Calculated properties

When Cr on Ti's site in tetragonal SrTiO3 (I4/mcm) (charge +1, spin 1/2, about C1 symmetry) is calculated with DD-PBE0 on HSE06 geometries (remark: some of the distortion may be the host's own), the total net spin on chromium atoms is 1.00 electrons, the total net spin on oxygen atoms is -0.02 electrons, the total net spin on strontium atoms is 0.00 electrons and the total net spin on titanium atoms is 0.01 electrons.
We ran PBEsol on HSE06 geometries on chromium replacing titanium in rutile (titanium dioxide) (charge +1, spin 1/2, about C1 symmetry) and found that its total net spin on chromium atoms is 0.99 electrons, its total net spin on oxygen atoms is -0.05 electrons and its total net spin on titanium atoms is 0.07 electrons.